β-Ga2O3:Pb (C2/m) with [Pb] = 1.6×10²¹ cm⁻³ (4.17% of the Ga sites), neutral dopant in a periodic supercell, site coordinated by 6 O, undoped r2SCAN lattice parameters, Cs site symmetry, without SOC by LAK on r2SCAN geometries (remark: not checked against measurements; another form is close in energy, and other methods may prefer it) → computed average energy above Ev of the dopant-induced gap band in the minority-spin channel 3.14 eV, computed lower edge of the spin-down (minority) in-gap impurity band relative to EV 2.62 eV, computed top of the minority-spin in-gap impurity band relative to the VBM 3.27 eV, in-gap impurity band (IB) occupancy for minority spin 0.0 %, Pb-projected weight of the in-gap impurity band (minority spin) 37 %, proportion of the impurity-induced minority-spin gap states on the lead atom's nearest neighbours 46 %